First-principles data

Within PBE0-D3(BJ)//ωB97X-D3(BJ), the gas-phase dissociation SiF2(NMe2) → SiF(NMe2) + F (remark: not checked against measurements) is found to have a bond dissociation energy at 0 K of 4.48 eV.

Germanium at the arsenic position ($\mathrm{Ge_{As}}$) in monoclinic As$_{2}$Se$_{3}$ (on the 4e site with 3 Se neighbours at a mean 2.42 Å) was studied in hybrid DFT (HSE06) (remark: not checked against measurements), where its (−1/+1) thermodynamic transition level above the valence band edge equals 0.83 eV and its (−1/+1) thermodynamic transition level below the conduction band edge equals 1.23 eV.

wurtzite AlN with Be on 12.5% of the cation sites and Ge on 12.5% of the cation sites (stress-free, one quasi-random Al36Be6Ge6N48 cell, single domain) was studied in hybrid DFT (HSE06) (remark: not checked against measurements), where its stiffness matrix element C11 equals 399 GPa, its stiffness matrix element C12 equals 133 GPa, its stiffness matrix element C13 equals 104 GPa, its stiffness matrix element C33 equals 375 GPa and its stiffness matrix element C44 equals 119 GPa.

Within r²SCAN+rVV10, SnEt4 adsorbed on bare Cu(111) (coverage 0.67 per nm², intact) (remark: this method missed its lab check) is found to have a binding energy to the surface (negative if bound) of -0.96 eV.

Within DFT (r2SCAN), polar Pca2₁ ZrO$_{2}$ containing Sb on 12.5% of cation sites together with compensating O-site vacancies on 3.12% of O sites (stress-free, one quasi-random Zr28Sb4O62 cell, single domain, axis 1 the long one and 3 along the polarization as counted from fluorite) (remark: not checked against measurements; functionals disagree widely) is found to have a film piezoelectric modulus d33,f under substrate clamping, along c of -55.04 pm/V.

the gas-phase dissociative electron attachment e⁻ + PHEt → PH + C2H5⁻ was studied in B2GP-PLYP-D3(BJ)//ωB97X-D3(BJ) (remark: not checked against measurements), where its reaction threshold energy from thermochemistry at 0 K equals 3.03 eV.

Within r²SCAN+rVV10//rev-vdW-DF2, RuOCp adsorbed on Ru(10-15) (remark: the same calculation in rev-vdW-DF2 missed its lab check) is found to have a formation energy ΔE$_{f}$ with respect to solid ruthenium and gaseous CH$_{4}$, H$_{2}$O and H$_{2}$ of 3.84 eV.

a homonuclear pair of neutral scandium atoms in isolation (lowest electronic state found, relative to the separate atoms) was studied in scalar-relativistic r²SCAN (remark: not checked against measurements), where its E$_{int}$ at R = 0.5 Å equals 904.5 eV, its E$_{int}$ at R = 0.6 Å equals 534.6 eV, its E$_{int}$ at R = 0.7 Å equals 317.2 eV, its E$_{int}$ at R = 0.8 Å equals 187.5 eV, its E$_{int}$ at R = 0.9 Å equals 117.9 eV and its E$_{int}$ at R = 1 Å equals 77.80 eV.